Computed values

- Ca$_2$Ni$_4$ZnP$_3$ (space group P$\bar{4}$m2, tetragonal), neutral Ni vacancy defect (VNi) (site 2 of 3), 30-atom host supercell, chemical potentials taken from the elemental phases: HSE06 hybrid DFT (remark: doubtful: it includes the strain energy of another functional's geometry) formation energy 1.18 eV
- Zr2Sn3Se10 (space group C2/m), neutral H interstitial, 30-atom cell, from the pure elements: HSE06+D3(BJ) (remark: doubtful: it includes the strain energy of another functional's geometry) formation energy 0.62 eV
- Ti$_2$Mn$_2$Ir$_2$ZnAl (space group P$\bar{4}$m2, tetragonal), neutral Ti vacancy defect (VTi) (site 2 of 2), 32-atom host supercell, chemical potentials taken from the elemental phases: r2SCAN meta-GGA formation energy 0.41 eV
- Mg$_2$YBiO$_6$ (space group R3, rhombohedral), neutral Y vacancy defect (VY), 40-atom host supercell, chemical potentials taken from the elemental phases: DFT (PBEsol) formation energy 13.71 eV
- Ca2RhAgN (space group P4/mmm), neutral Rh vacancy, 30-atom cell, from the pure elements: DFT (PBEsol) formation energy 2.46 eV
- LaNiSiN (space group P4/nmm, tetragonal), neutral Ni vacancy defect (VNi), 32-atom host supercell, chemical potentials taken from the elemental phases: r2SCAN+rVV10 formation energy 2.20 eV
- Rb3NaRu2O8 (space group P-3m1), neutral Na interstitial, 28-atom cell, from the pure elements: HSE06 hybrid DFT (remark: doubtful: it includes the strain energy of another functional's geometry) formation energy -0.79 eV
- LaTi2AlO6 (space group Pmc21), neutral O vacancy (site 1 of 4), 40-atom cell, from the pure elements: r2SCAN meta-GGA formation energy 5.69 eV
- Cs$_2$MgCrH$_6$ (space group P$\bar{3}$m1, trigonal), neutral native Cs interstitial (Cs$_{i}$), 30-atom host supercell, chemical potentials taken from the elemental phases: PET-OMat-S (machine-learned potential) (remark: doubtful: a label or description may not fit the structure that was computed) formation energy 2.08 eV
- Pt$_4$PdCu$_4$ (space group I4/mmm, tetragonal), neutral H interstitial (H$_{i}$), 27-atom host supercell, chemical potentials taken from the elemental phases: SCAN+rVV10 (remark: doubtful: it includes the strain energy of another functional's geometry) formation energy 0.21 eV
- In2GaAs3 (space group P21), neutral Ga-on-In antisite (site 2 of 2), 24-atom cell, from the pure elements: r2SCAN+D4 (remark: doubtful: it includes the strain energy of another functional's geometry) formation energy -0.02 eV
- Ti$_2$FeIr$_2$CuAl$_2$ (space group P$\bar{4}$m2, tetragonal), neutral Ti vacancy defect (VTi), 32-atom host supercell, chemical potentials taken from the elemental phases: DFT (PBEsol) formation energy 2.98 eV
- WMo3S2Te6 (space group Cm), neutral Mo vacancy (site 3 of 3), 24-atom cell, from the pure elements: rev-vdW-DF2 (remark: doubtful: it includes the strain energy of another functional's geometry) formation energy 3.00 eV
- Ba$_2$HgAsSb (space group P$\bar{1}$, triclinic), neutral Ba vacancy defect (VBa) (8-fold site), 30-atom host supercell, chemical potentials taken from the elemental phases: r2SCAN meta-GGA formation energy 4.56 eV
- In$_3$Ga$_4$P$_6$As (space group Cm, monoclinic), neutral In vacancy defect (VIn) (site 3 of 3), 28-atom host supercell, chemical potentials taken from the elemental phases: r2SCAN+D3(BJ) (remark: doubtful: it includes the strain energy of another functional's geometry) formation energy 4.59 eV
- In$_3$GaAl$_4$N$_8$ (space group Pm, monoclinic), neutral native In interstitial (In$_{i}$), 32-atom host supercell, chemical potentials taken from the elemental phases: HSE06 hybrid DFT (remark: doubtful: it includes the strain energy of another functional's geometry) formation energy 8.25 eV
- CsTlZn2Sb2 (space group P-3m1), neutral Zn vacancy, 24-atom cell, from the pure elements: SCAN+rVV10 (remark: doubtful: it includes the strain energy of another functional's geometry) formation energy 1.34 eV
- TiNbWN$_3$ (space group P3m1, trigonal), neutral Ti on the W site (TiW), 24-atom host supercell, chemical potentials taken from the elemental phases: BEEF-vdW formation energy -2.84 eV
- Fe$_5$Co$_3$Pt$_8$ (space group Pm, monoclinic), neutral Co on the Fe site (CoFe) (site 4 of 5), 32-atom host supercell, chemical potentials taken from the elemental phases: HSE06 hybrid DFT (remark: doubtful: it includes the strain energy of another functional's geometry) formation energy 0.21 eV
- HfTi7C2N2 (space group Pmm2), neutral N-on-C antisite (site 1 of 2), 36-atom cell, from the pure elements: DFT (PBEsol) formation energy -2.28 eV
- La$_3$PSe$_2$ (space group Immm, orthorhombic), neutral P on the Se site (PSe), 30-atom host supercell, chemical potentials taken from the elemental phases: MACE-MPA-0 (machine-learned potential) formation energy 0.72 eV
- Zr$_5$Sn$_3$C (space group P6$_3$/mcm, hexagonal), neutral Sn on the Zr site (SnZr) (8-fold site), 36-atom host supercell, chemical potentials taken from the elemental phases: DFT (PBEsol) formation energy 1.41 eV
- calcium carbonate (space group P$\bar{1}$, triclinic), neutral Ca vacancy defect (VCa), 30-atom host supercell, chemical potentials taken from the elemental phases: r2SCAN meta-GGA formation energy 10.49 eV
- NpOSe (space group P4/nmm, tetragonal), neutral Se vacancy defect (VSe), 24-atom host supercell, chemical potentials taken from the elemental phases: DFT (PBEsol) formation energy 1.96 eV
- Ga$_8$P$_3$As$_3$Sb$_2$ (space group Amm2, orthorhombic), neutral As vacancy defect (VAs) (site 1 of 2), 32-atom host supercell, chemical potentials taken from the elemental phases: WC (remark: doubtful: it includes the strain energy of another functional's geometry) formation energy 2.49 eV
- In5N2P3 (space group Cm), neutral P vacancy (site 3 of 3), 30-atom cell, from the pure elements: DFT (PBEsol) formation energy 1.76 eV
- Ag2Zn5Al (space group I4/mmm), neutral Ag vacancy, 32-atom cell, from the pure elements: r2SCAN meta-GGA formation energy 0.25 eV
- SrYAgSe3 (space group C2/m), neutral Se-on-Ag antisite, 36-atom cell, from the pure elements: r2SCAN meta-GGA formation energy 1.40 eV
- Ca$_5$Zn$_2$Sb (space group Fmmm, orthorhombic), neutral Ca vacancy defect (VCa) (14-fold site), 32-atom host supercell, chemical potentials taken from the elemental phases: PET-OMat-S (machine-learned potential) formation energy 0.76 eV
- HgZn$_5$S$_4$Se$_2$ (space group P1, triclinic), neutral Hg on the S site (HgS) (site 1 of 4), 24-atom host supercell, chemical potentials taken from the elemental phases: DFT (PBEsol) formation energy 4.05 eV
- BaMg$_2$AuZn (space group I4mm, tetragonal), neutral Ba vacancy defect (VBa), 25-atom host supercell, chemical potentials taken from the elemental phases: LAK (remark: doubtful: it includes the strain energy of another functional's geometry) formation energy 2.29 eV
- IrCuIn$_4$ (space group P4/mmm, tetragonal), neutral Ir vacancy defect (VIr), 24-atom host supercell, chemical potentials taken from the elemental phases: SOGGA (remark: doubtful: it includes the strain energy of another functional's geometry) formation energy 0.86 eV